Calculated properties

Within HSE06, M'-type ErTaO<sub>4</sub> (remark: 4f levels left out) is found to have a computed min. direct gap of 6.31 eV.

the potassium yttrium scandium oxide K<sub>2</sub>YScO<sub>4</sub> [#10] was studied in HSE06, where its computed min. direct gap equals 5.37 eV.